First-principles data

1T-TiSe2 (space group P-3m1), at 2 GPa by PBEsol (remark: doubtful: it includes the strain energy of another functional's geometry) → H − H(P42/nmc) -349.4 meV/atom
TiS<sub>2</sub> (titanium disulphide) (space group P6<sub>3</sub>/mmc, #194), at 4 GPa by r²SCAN (remark: doubtful: it includes the strain energy of another functional's geometry) → H − H(P42/nmc) -175.6 meV/atom
polar orthorhombic zirconium oxide, at 7.5 GPa by r²SCAN → H − H(P42/nmc) -4.750 meV/atom